compound & space group & theory & remark & highest optical phonon frequency at Γ [1/cm] \\
\hline
ZnMn2SnO6 & R3 & r²SCAN+U & without LO-TO splitting & 619 \\
ZnSnSbAs & I212121 & r²SCAN+rVV10 & without LO-TO splitting & 222 \\
Fe$_5$B$_2$P & I4/mcm & r2SCAN & without LO-TO splitting & 687 \\
Mg3ZnTe4 & P-43m & r²SCAN+rVV10 & without LO-TO splitting & 279 \\